Simulation summary

clean Ge(111)-2×2 adatom surface, reaction PH2C(CH3)3(g) → PHC(CH3)3* + H* (dissociative adsorption; PHC(CH3)3 goes to the Ge rest atom and H to the Ge adatom) at an adatom and the nearest rest atom (bare Ge and bare Ge), 1.66 nm² cell by rev-vdW-DF2//r2SCAN+rVV10 (remark: not checked against measurements) => adsorption energy before reaction (negative if bound) -0.61 eV, energy change on going from the separated reactants to the product -0.73 eV
α-cristobalite SiO2(101) at a surface fluorine density of 4.9 nm⁻², ligand transfer F* + SiHCl(CH3)2 → H* + SiFCl(CH3)2, which hands H to a top Si atom (originally bonded to 3 O and 1 F), 1.63 nm² cell by HSE06-D3(BJ)//r2SCAN+rVV10 (remark: not checked against measurements) => adsorption energy before reaction (negative if bound) -0.46 eV, overall reaction energy, separated reactants to separated products -0.01 eV, ΔE_rxn (separated reactants → adsorbed products, before desorption) -0.47 eV, E_des(product) 0.46 eV